Simulation summary

Ag2Sn3Se8 in C2/m; PBEsol; shear modulus (VRH average): 13.53 GPa; Young's modulus (Voigt–Reuss–Hill average): 37.04 GPa; Poisson's ratio from the Hill-averaged bulk and shear moduli: 0.369; longitudinal sound velocity v_l (polycrystalline): 3.272 km s⁻¹; polycrystalline transverse sound velocity: 1.490 km s⁻¹; θ_D from elastic constants: 170.5 K
Ti2V3C4(001) slab in C2/m, #12, d_slab = 12.7 Å; vdW-DF3-opt1; WF: 3.34 eV
Ta4Ga2N(100) slab in Pbam, #55, d_slab = 3.6 Å; HSE06; WF: 4.15 eV
Sc4Rh2CoPd(10-10) slab in R-3m, #166, d_slab = 5.2 Å; PBEsol; surface energy per unit area: 1.79 J/m²
Y6CuSe3S2 in C2/m, #12; PBEsol; ΔE_f: -1.71 eV/atom
IrPdSi2(110) slab in P21/m, #11, d_slab = 8.8 Å; HISS; WF: 4.83 eV
Sn3GeSi2 in Cm, #8, Pb on the Sn site (site 2 of 6), 1 out of 18; PET-MAD-S 1.6 (machine-learned potential); substitution energy E_sub: 0.52 eV
In2Ga4Te3Se3 in Cm, sheet, 1 layer; r2SCAN+D3(BJ); ΔE_f: -0.45 eV/atom
silver(I) sulfide(001) slab in P212121, #19, d_slab = 10.6 Å; HSE06; E_vac − E_CBM: 5.10 eV [experimental value: Ag2S (P21/c): electron affinity = 3.66 eV]
aluminium monoselenide in P63mc, #186, two-dimensional (2D) nanosheet, layer number N = 1; LDA; E_vac − E_CBM: 4.09 eV
Ta2Pd in Fmmm, (110) surface, 13.8 Å film; HSE12; theoretical electronic band gap: 0.00 eV
cadmium(II) oxide(100) slab in I4/mcm, #140, d_slab = 7.6 Å; r2SCAN; E_vac − E_CBM: 4.54 eV